Q: What does r²SCAN give for a near-interface O vacancy with H incorporated in an amorphous Al2O3/bixbyite In2O3(001) stack (1.9 Å into the amorphous Al2O3 from interface 1) (remark: one site in one model; includes a wider rearrangement of the stack; a lower structure may be missing; the passivant doesn't stay bonded at the defect; its depth differs with its charge; not checked against measurements)?
A: The binding energy (positive if bound) relative to interstitial H 4.9 Å into the amorphous Al2O3 (Fermi level at the VBM of bixbyite In2O3) is 0.97 eV and the binding energy (positive if bound) relative to interstitial H 4.9 Å into the amorphous Al2O3 (Fermi level at the CBM of bixbyite In2O3) is 0.97 eV.